Calculated properties

amorphous HfO2 with 6.7 OH per nm², tetrakis(dimethylamido)hafnium adsorbed on a full inhibitor layer of FC6H4NH2 (bound by FC6H4NH2 + OH* → C6H5NF* + H2O; 3.3 per nm²), less one molecule per cell,, 1.19 nm² cell / transition-state theory on HSE06-D3(BJ)//r²SCAN+rVV10 (remark: not checked against measurements; one patch of a glass that a learned potential made; with estimated vibrations) / Ea(molecular desorption, 250 °C) in the Arrhenius rate law 1.19 eV / lg(k_des/s⁻¹), molecular desorption, T = 150 °C 4.9 / lg(k_des/s⁻¹), molecular desorption, T = 250 °C 7.6 / lg(k_des/s⁻¹), molecular desorption, T = 350 °C 9.4